Computed values

compound & symmetry & case & functional & result \\
\hline
MnSe (manganese(II) selenide) & Amm2 & As dopant on a Se site (5-fold site), 1/12 substitution & PBEsol+DMFT & max. long-lived d moment (PM state) 4.767 μ_B; largest instantaneous d-electron local moment 4.791 μ_B \\
ZnBr2 & I-42d & (110) surface, 8.2 Å film & HSE06 & conduction band minimum below the vacuum level 3.54 eV \\
Rh$_{6}$Mg$_{2}$C & Fm$\bar{3}$m & - & HLE17 & DOS within ~0.2 eV of E$_{F}$ 0.836 states/eV per atom \\
In$_{4}$MnCaSe$_{8}$ & R3m & Ga dopant on an In site (6-fold site), 1/8 substitution & HSE06 & DOS within ~0.4 eV of E$_{F}$ 0.062 states/eV per atom; near-E$_{F}$ spin polarization 92.90 %; largest local spin magnetic moment μ$_{spin}$ 4.503 μ_B \\